Simulation summary

gas-phase reaction Hf(CH3O)(MeCp)2(CH3) + cyclo[OSiH2OSiH2OSiH2] → Hf(OSiH2OSiH2OSiH2OCH3)(MeCp)2(CH3), second reactant: a molecular model of a siloxane ring of three Si; surface modeled: silica
functional: PBE0-D3(BJ)//ωB97X-D3(BJ)
remark: not checked against measurements
Δ‡H at 298 K (singlet PES, referenced to separated reactants): 0.3 kJ/mol

a-Ga-Zn-O (cation ratio Ga:Zn = 1:5), Zn atom (bonded to 4 O at 1.94 to 2.07 Å) (the lower in coupling of 2 such), defect-free, quenched sample 4
functional: r²SCAN
remark: such values missed their lab check; a learned potential made the glass
⁶⁷Zn quadrupolar coupling constant C_Q: 13.4 MHz
electric field gradient asymmetry parameter: 0.84

reaction AlH3(N(CH3)3)* → AlH3* + N(CH3)3* on Al-terminated Al3Ti(110) precovered with 6.4 I per nm², 1.4 nm² cell
functional: optB88-vdW//rev-vdW-DF2
remark: the same calculation in rev-vdW-DF2 missed its lab check on clean surfaces' barriers; an adsorbed state may be short-lived; the layer has a lower arrangement that the search missed; only an estimate, as no saddle converged
transition-state energy relative to the adsorbed reactant: 0.94 eV

Zn_Si close to the interface of the a-SiO₂/a-InGaZnO₄ heterostructure, model no. 2, 5.7 Å into the amorphous SiO2 from interface 2, at a site bonded to 4 O
functional: HSE
remark: one site in one model; involves a charge at which the stack's own anions bond to each other; not converged with the cell's size; this method missed its lab check; includes rebonding
vertical defect level above the valence band edge of amorphous InGaZnO₄, charge state -1 to 0: 0.25 eV
relaxation energy after the vertical transition from charge -1 to 0: 1.74 eV
offset ΔQ of the potential energy minima in the configuration coordinate diagram, 0/-1: 14.6 amu^½ Å

polar orthorhombic (Pca21) Hf0.5Zr0.5O2 with Zn on 6.25% of the cation sites and W on 6.25% of the cation sites, stress-free, one quasi-random Hf14Zr14Zn2W2O64 cell, single domain, axis 1 the long one and 3 along the polarization as counted from fluorite
functional: DFT-LDA
remark: not checked against measurements
piezoelectric coefficient d33: -2.8 pm/V
piezoelectric coefficient d31: -2.7 pm/V
piezoelectric coefficient d32: -1.9 pm/V
piezoelectric coefficient d15: -2.3 pm/V
piezoelectric coefficient d24: 9.0 pm/V
piezoelectric strain coefficient d33,f of a laterally clamped film, along c: -4.39 pm/V

a-In-Zn-O (cation ratio In:Zn = 1:2), O atom (bonded to 1 In and 3 Zn; 3.24 Å from the defect) at an O vacancy holding one H (charge +1; as H on metal; the missing O was bonded to 4 Zn; nearest metals Zn at 1.9 Å, Zn at 1.9 Å, Zn at 2.4 Å, Zn at 3.1 Å and Zn at 3.2 Å)
functional: r²SCAN
remark: not checked against measurements; a learned potential made the glass; without the cell's charged background, about 0.2 eV higher per unit of positive charge; with the core hole its sign may differ
O 1s XPS binding energy shift (initial-state approximation) referenced to the mean of all O sites in the defect-free film: -0.22 eV
defect-induced initial-state shift in the O 1s binding energy of the same atom: 0.10 eV

(101) face of α-cristobalite SiO₂ carrying 4.9 F per nm² and then 4.9 added HF per nm², recoil ejection of HF from the surface, kick along the outward normal to the group HF as a whole, which has no covalent bonds to the surface and whose F lies 1.21 Å below the highest atom, 1.63 nm² cell at 0 K, one trajectory after a recoil of 1.106 eV
functional: r2SCAN molecular dynamics
remark: may be off, as the trajectory didn't conserve energy well
ΔPE at 154.3 fs: 0.82 eV

transformation of S(O)₂(OH)(OOH) plus SiH(OH)₂(GeH₃) into H₂SO₄ plus SiH(OH)₂(OGeH₃) under aqueous conditions, undissociated molecules at 1 mol/L in pure water, no explicit solvent
functional: PBE0-D3(BJ)/SMD//B3LYP-D4
remark: checked against only a few measurements
ΔG_rxn at 25 °C: -475.6 kJ/mol

oxygen vacancy near the a-La₂O₃/a-SiO₂ interface, 6.1 Å into the amorphous La2O3 from interface 1
functional: r²SCAN
remark: one site in one model; a nearby site is lower; a lower state of another sort isn't counted; includes a wider rearrangement of the stack; a lower structure may be missing; the same calculation in HSE06 missed its lab check
thermodynamic transition level ε(+2/+1) relative to the valence band maximum of amorphous La₂O₃: 2.58 eV

AlSb:Se (F-43m, N_Se = 2.7×10²⁰ cm⁻³, 1.56% of Sb sites), periodic array of neutral dopants, at the undoped r2SCAN+rVV10 lattice, no spin-orbit coupling
functional: r²SCAN
remark: not checked against measurements; its carriers are neither clearly free nor bound; the conduction band edge is ill-defined
doping-induced shift of the lowest level of the split conduction band edge: -0.091 eV
Bloch spectral weight of the lowest-lying level of the split CB edge: 51 %
shift with doping of the next-to-lowest level of the split conduction band minimum (CBM): 0.064 eV
spectral weight of the second-lowest level of the split conduction band edge: 48 %

RP-phase Sr₄Zr₃O₁₀, (001) film at +2% biaxial strain, space group P21/c, the ideal Ruddlesden-Popper cell's axes a ≤ b, single domain at 0 K and fixed strain
functional: GGA-PBEsol
remark: not checked against measurements; the Ruddlesden-Popper cell can't hold tilts that may lower it
mean zero-frequency dielectric permittivity ε(0): 41.3
out-of-plane static dielectric constant: 20.5
a-axis static dielectric constant: 51.7
static dielectric tensor component εbb: 51.7
static εr along c: 20.5

COH on Al-terminated D0₂₃-ZrAl₃(110)
functional: optB88-vdW//rev-vdW-DF2
remark: the same calculation in rev-vdW-DF2 missed its lab check
formation energy relative to CH₄(g), H₂O(g) and H₂(g): 2.26 eV

aluminium nitride, substitutional boron impurity at the aluminum site adjacent to interstitial nitrogen, charge +2, spin 1/2, about Cs symmetry, nucleus: B with 3 N at 1.45 to 1.47 Å, part of the defect, 1.45 Å from the atom with the most spin
functional: HSE
CQ(¹¹B): 4.30 MHz
asymmetry parameter η: 0.36
Voronoi spin population of the atom: -0.010 electrons
integrated s spin density inside the atomic PAW sphere: -0.005 electrons
p-projected spin magnetization within the atom's PAW sphere: -0.013 electrons

shorted capacitor of tetragonal (P4mm) PbTiO₃ (001) on SrO-ended SrRuO₃(001) and under Ag(001), 17 cation planes thick, ending in TiO2, cubic perovskite SrRuO3 and fcc Ag strained to fit the film, abrupt single-domain model, polarized away from the top interface, planes counted from the interface that the polarization points away from
functional: r2SCAN+rVV10
remark: not checked against measurements; the top electrode is strained by up to 5.0%
out-of-plane polar cation–anion displacement δz in cation plane 1: 0.30 Å
out-of-plane polar cation–anion displacement δz in cation plane 2: 0.26 Å
out-of-plane polar cation–anion displacement δz in cation plane 3: 0.26 Å
out-of-plane polar cation–anion displacement δz in cation plane 4: 0.31 Å
out-of-plane polar cation–anion displacement δz in cation plane 5: 0.25 Å
out-of-plane polar cation–anion displacement δz in cation plane 6: 0.31 Å

atomic hydrogen on the silicon-terminated (112) face of tetragonal WSi₂ precovered with chlorine at 9.6 atoms/nm², 1.24 nm² cell
functional: rev-vdW-DF2
remark: this method missed its lab check on clean surfaces; the surface itself rearranges; the layer rearranges into a lower form than its reference; the search may have missed a lower arrangement of the layer; may include a further rebuilding of the surface
formation energy referenced to gas-phase H₂: -0.11 eV
ΔE_ads relative to the clean surface (positive = weaker adsorption): 0.47 eV

HfZrO4 (Pc), Al on Zr's site next to Ti on Hf's site, polar orthorhombic phase, Hf and Zr in alternate (001) planes, charge -1
functional: r²SCAN
remark: such values missed their lab check
O 1s EB(defective) − EB(pristine) in the initial-state picture for an atom 1.3 Å from the defect centre: -0.49 eV
O 1s EB(defective) − EB(pristine) in the initial-state picture for an atom 1.7 Å from the defect centre: -0.40 eV
O 1s EB(defective) − EB(pristine) in the initial-state picture for an atom 2.3 Å from the defect centre: 0.11 eV
O 1s EB(defective) − EB(pristine) in the initial-state picture for an atom 2.4 Å from the defect centre: -0.37 eV
initial-state O 1s core-level binding-energy shift relative to the perfect crystal (single atom 2.6 Å from the defect center, lower value of the 2 inequivalent sites at that distance): -0.55 eV
initial-state O 1s core-level binding energy shift relative to the pristine crystal for an atom 2.6 Å from the defect center (higher value of 2 inequivalent site types at that distance): 0.16 eV